formula & system & theory & remark & ω$_{max}$(Γ) [1/cm] & measured \\
\hline
tetragonal rutile tin dioxide & biaxial ε$_∥$ = +2.4%, (001) plane & PBEsol & without LO-TO splitting & 693 & unstrained SnO2 (rutile, P42/mnm): highest zone-centre phonon = 776 cm⁻¹ (B2g Raman) \\